Simulation summary

Compound & Space group & System & Functional & Ionization energy [eV] & measured \\
\hline
YSc2N3 & Immm & (010) slab, 4.6 Å film & LDA & 3.38 & - \\
trigonal LiNbO3 & - & (11-20) slab, 5.1 Å film & GGA-PBEsol & 6.37 & - \\
Si2N2O & Cmc21 & (010) slab, 11.0 Å film & GGA-PBEsol & 6.62 & - \\
WS2 & - & neutral antisite S on the W sublattice in a sheet, 36-atom cell & HSE & 5.57 & - \\
FeS2 & - & (001) film, about 8 Å thick & r²SCAN & 5.13 & - \\
HfO2 & - & (100) film, about 9 Å thick, with Ti for the outermost Hf & GGA-PBEsol & 5.81 & - \\
delafossite CuRhO2 & R-3m & (11-20) surface, 9.2 Å film & PBE+rVV10L & 4.64 & - \\
GaAlN2 & Cm & (010) slab, 4.8 Å film & PBE+D3 & 5.36 & - \\
AlN & F-43m & (110) surface, 9.3 Å film & MS2 & 5.71 & AlN (P63mc): ionisation energy = 9.5 eV (air-exposed epitaxial film, unchanged after sputter and anneal, synchrotron ARUPS) \\
AlAs & - & slab model of the (110) surface, about 12 Å thick, with P for the outermost As & r²SCAN & 5.63 & - \\
CuPt-ordered InGaSb2 & R3m & (11-20) slab, 6.7 Å film & LDA & 4.76 & - \\
zinc-blende InAs & F-43m & (110) surface, 17.2 Å film & LAK & 5.17 & ionisation energy = 5.31 eV (single crystal, (110) face, 2.5e+15 carriers per cm³, 300 K, photoelectric emission) \\
B3 AlP & - & (110) slab, 7.8 Å film & GGA-PBE & 5.77 & - \\
Ba2OS & P3m1 & (11-20) slab, 4.6 Å film & HSE06@PBE & 4.52 & - \\
In2AsP & P3m1 & (11-20) surface, 4.2 Å film & r2SCAN+rVV10 & 5.68 & - \\
Ga3As2Sb & Imm2 & (010) surface, 18.8 Å film & AM05 & 4.49 & - \\